DFT results

Ga2V3, film, in (100) orientation,, about 10 Å thick, with In for the outermost Ga
functional: DFT-PBEsol
work function: 4.37 eV

Ti4Co7Ge3Si3 (space group R3m), Ni substituting for Co (12-fold site), 1 in 14
functional: r²SCAN+rVV10
average DOS within approximately ±0.4 eV of the Fermi level: 0.727 states/eV per atom